Computed values

Calculations on C2 N2 Nb3 Zr1 in #164 (P-3m1 order with 25% unlike pairs) with SevenNet-l3i5 (machine-learned potential) yield a bulk modulus of 286 GPa.

With MACE-MPA-0 (machine-learned potential), we obtain for MgCu5O6 in P3m1 a bulk modulus of 129 GPa.

Calculations on Cu1 F1 H3 Mg1 in #38 with PET-MAD-S 1.6 (machine-learned potential) yield a bulk modulus of 48 GPa.

With PET-OMat-S (machine-learned potential), we obtain for Li4AgInSn2 in R-3m a bulk modulus of 37 GPa.